## NaO3 (space group Imm2, #44), (010) facet, 10.8 Å film
HSE06 results
calculated electronic band gap: 0.00 eV

## Ni3Pd3GeSi2 (space group P31m, #157), Sb-on-Si substitution (SbSi), 1 in 6
WC results
remark: doubtful: it includes the strain energy of another functional's geometry
energy of substitution: 1.20 eV